Simulation summary

Crystal & Case & Functional & Remark & Initial-state contribution to the O 1s binding energy shift from the average over O atoms in the defect-free film [eV] & Change in the atom's initial-state O 1s binding energy on introducing the defect [eV] \\
\hline
low-density amorphous InGaZnO₄ (5.53 g/cm³) & O atom (bonded to 1 In and 2 Ga; to 2 In and 2 Ga without the defect; 2.56 Å from the defect) at an O vacancy holding two H (charge 0; as two H on metals; the missing O was bonded to 2 In, 1 Ga and 1 Zn; nearest metals Ga at 1.7 Å, Zn at 2.1 Å, In at 2.5 Å, In at 2.8 Å and Ga at 2.9 Å) & DFT-r2SCAN & not checked against measurements; a learned potential made the glass; with the core hole its sign may differ & -0.12 & -0.19 \\